With r2SCAN meta-GGA, we obtain for cerium-doped Zn2SnO4 (P4122) with Ce substituting on 3.12% of Zn sites (7.7×10²⁰ cm⁻³) (neutral dopant in a periodic supercell, site coordinated by 4 O, undoped r2SCAN lattice parameters, without SOC) (remark: not checked against measurements; the relaxation didn't fully converge) a mean energy of the lowest minority-spin Ce f level in the conduction band (above the valence band edge) of 4.65 eV, a bottom of the lowest minority-spin Ce f level in the conduction band (above the valence band edge) of 4.41 eV, a top of the lowest minority-spin Ce f level in the conduction band (above the valence band edge) of 4.88 eV, a filling of the lowest minority-spin Ce f level in the conduction band of 0.0 % and a share on Ce of the lowest minority-spin Ce f level in the conduction band of 83 %.